At the rev-vdW-DF2 level, Hf(CH3NCH2)(N(CH3)2)3 adsorbed on Si-terminated HfSi(210) (axes b < c < a) shows a length of the longest Hf-N bond within the adsorbed species of 2.33 Å and a length of the longest C-N bond within the adsorbed species of 1.49 Å.